Simulation summary

* KPPt3 [No. 99]: PBEsol total magnetic moment per atom 0.0 Bohr magnetons per atom
* D022 Pt3Ta [No. 139]: r2SCAN, with independent particles imaginary refractive index k of the film at 365 nm 4.11, optical constant n of the film at a wavelength of 365 nm 4.54
* O4VW [No. 65], double counting: following, bands: r2scan, kelvin: 600, wavelength: 633: r2SCAN+DMFT at 600 K with no U on the anions, paramagnetic, from the conductivity under 0.5 eV (remark: as a metal, which may be false) DMFT plasma frequency from the optical conductivity below 0.5 eV 0.85 eV
* Al6Au2Pt [No. 139]: r2SCAN transparency bandwidth above the lowest plasmon energy 0.00 eV, hyperbolic bandwidth 0.00 eV, metric chroma (C*) 64, L* 88, color coordinate a* -4, yellowness (b*) 64
* Au3InO6 [No. 166], temperature: 300, mass of: In, mass: 300.0: Boltzmann equation in r2SCAN+rVV10, with In's mass set to 300 coherence fraction κ_C/(κ_P + κ_C) at room temperature from r2SCAN BTE calculations with one element's mass modified 0.87 %, four-phonon contribution to the total scattering rate of heat-carrying phonons at room temperature with one element's mass modified (BTE, r2SCAN) 5.2 %, phonon mean free path at 50% cumulative lattice thermal conductivity at room temperature (BTE, r2SCAN, one element's mass changed) 77.9 nm, lattice thermal conductivity along the a axis at room temperature from the Boltzmann transport equation in r2SCAN with the atomic mass of one element changed 26.33 W m⁻¹ K⁻¹, κ_L along b at room temperature (r2SCAN, phonon BTE, modified mass for one element) 26.33 W m⁻¹ K⁻¹, c-axis lattice thermal conductivity at room temperature from the Boltzmann transport equation in r2SCAN with the atomic mass of one element altered 1.56 W m⁻¹ K⁻¹
* Cu7S8Sn [No. 216]: r2SCAN total magnetic moment per atom 0.0 Bohr magnetons per atom
* Hf3MgN4 [No. 221]: r2SCAN density 11.36 g/cm³, energy relative to the most stable decomposition products -18 meV atom⁻¹, cohesive energy E_c 6.87 eV/atom, DOS at the Fermi level 0.14 per eV per atom
* IrO6RhTe [No. 102]: HSE06 atomic volume 11 Å³/atom
* AlO3Ti [No. 5]: r2SCAN+U incompressibility 222 GPa
* Ag2GeS4Zn [No. 121], (101) slab: r2SCAN surface energy σ 0.5 J/m^2
* CTc3Th [No. 221], (211) slab: r2SCAN+rVV10 work function φ 3.8 eV
* CuGa2Sb5Ti10 [No. 8]: r2SCAN+rVV10 ΔH_f -0.6 eV/atom